compound	symmetry	system	method	result
Ti4Si3Ge	Fmmm	neutral Si vacancy (next to 4 Si and 8 Ti), 32-atom cell, from the pure elements	DFT (PBE)	defect formation enthalpy ΔHf 2.1 eV
Li2SbNbO6	R-3	neutral point defect V(Li), 40-atom supercell	DFT (PBEsol)	total spin magnetic moment of the cell 1 μ_B; highest spin magnetic moment among all atomic sites 0.101 μ_B